Si-I, Ga–Sn complex (Ga_Si–Sn_Si), charge 0, spin 1/2, about C3v symmetry, nucleus: Si with 3 Si at 2.34 to 2.35 Å and 1 Sn at 2.53 Å, 2.53 Å from the atom with the most spin, mean of 3 alike
functional: PBEsol on HSE06 geometries
remark: probably depends on the cell's size
net spin within the atom's Voronoi cell: 0.021 electrons

baddeleyite-type HfO2, F–H complex (F_O–H_i), charge -1, spin 1/2, on the O site with 3 Hf at a mean 2.08 Å, about C1 symmetry, nucleus: Hf with 7 O at 2.05 to 2.22 Å, 4.08 Å from the atom with the most spin
functional: PBEsol on HSE06 geometries
remark: this charge is never the stable one
net spin within the atom's Voronoi cell: 0.028 electrons

4H-SiC, F–P complex (F_C–P_Si), 4H polytype, charge +1, spin 1/2, on the hexagonal site of Si and the quasi-cubic site of C, about C1 symmetry, nucleus: Si with 4 C at 1.88 to 1.89 Å, 2.94 Å from the atom with the most spin
functional: hybrid DFT (HSE06)
net spin within the atom's Voronoi cell: 0.028 electrons
s contribution to the site's PAW-sphere spin magnetisation: 0.004 electrons
p contribution to the site's PAW-sphere spin magnetisation: 0.006 electrons
d-orbital spin population in the atom's PAW sphere: 0.005 electrons

β-Si3N4 (space group P63/m), Mg on Si's site next to interstitial H, charge 0, spin 1/2, about Cs symmetry, nucleus: Si with 4 N at 1.72 to 1.74 Å, 1.74 Å from the atom with the most spin
functional: r2SCAN on HSE06 geometries
net spin within the atom's Voronoi cell: -0.002 electrons